Crystal & Symmetry & System & Theory & Result \\
\hline
Se$_2$Sr$_3$Te & P-3m1 & - & PET-OMat-S+D3(BJ) (machine-learned potential) & lowest optical phonon at the zone centre (negative if imaginary) 72.29 cm⁻¹ \\
F$_4$MoN$_2$ & P-1 & -0.8% axial strain in the [100] direction & r2SCAN+rVV10 & lowest optical phonon at the zone centre (negative if imaginary) 33.26 cm⁻¹ \\
Ta4InGeN2 & P-6m2 & - & PBEsol & lowest optical phonon at the zone centre (negative if imaginary) 64.77 cm⁻¹; resistivity from phonons at 300 K (in the basal plane) 24.94 μΩ cm; resistivity from phonons at 300 K (along c) 103.0 μΩ cm; electron-phonon coupling constant λ 0.690; electrons' mean free path at 300 K 4.285 nm \\
AgAlSe$_8$Tl$_4$ & P-42m & - & r2SCAN & lowest optical phonon at the zone centre (negative if imaginary) 24.75 cm⁻¹ \\
AgCa$_4$Zn & P4/mmm & - & PET-OMat-S (machine-learned potential) & lowest optical phonon at the zone centre (negative if imaginary) 47.03 cm⁻¹ \\
Ag$_2$Br$_6$PTl & R-3 & - & PBEsol & lowest optical phonon at the zone centre (negative if imaginary) 23.62 cm⁻¹; mean electronic relative permittivity 5.747; long-wavelength refractive index (mean over directions) 2.397 \\
CGe$_3$PbSi$_2$Sn & Cm & - & r2SCAN & lowest optical phonon at the zone centre (negative if imaginary) 33.09 cm⁻¹ \\
As$_2$BaRh & R-3m & - & PBEsol & lowest optical phonon at the zone centre (negative if imaginary) 99.28 cm⁻¹; resistivity from phonons at 300 K (in the basal plane) 25.10 μΩ cm; resistivity from phonons at 300 K (along c) 59.33 μΩ cm; electron-phonon coupling constant λ 0.477; electrons' mean free path at 300 K 6.134 nm \\
calcium magnesium silicide & P6$_3$mc & - & PBEsol & lowest optical phonon at the zone centre (negative if imaginary) 140.9 cm⁻¹ \\
Ba$_2$LaNbO$_6$ & R-3 & ε$_{biax}$ = -0.8% in the (0001) plane & r2SCAN & lowest optical phonon at the zone centre (negative if imaginary) -31.01 cm⁻¹; mean electronic relative permittivity 4.488; long-wavelength refractive index (mean over directions) 2.119; birefringence (extraordinary less ordinary index) -0.024 \\
SnCdSe2 & P63mc & - & rVV10 & lowest optical phonon at the zone centre (negative if imaginary) 13.95 cm⁻¹ \\
Ba$_4$MgSn & P4/mmm & - & HSE06 & lowest optical phonon at the zone centre (negative if imaginary) 24.69 cm⁻¹ \\